Computed values

crystal	space group	functional	result
tetragonal MnPt$_{4}$Pd$_{3}$	No. 139	r2SCAN-L	net magnetization 0.67 μB per atom
rhombohedral Mg$_{3}$Sc$_{2}$O$_{6}$	No. 160	optPBE-vdW	electron effective mass m* 0.80 m0
orthorhombic CeFeGa$_{2}$	No. 63	DFT-PBEsol	density of states within about 0.2 eV of the Fermi energy 1.104 states/eV per atom
ZnAl2HfN4	I-42m	PET-MAD-S 1.6 (machine-learned potential)	bulk modulus K 178 GPa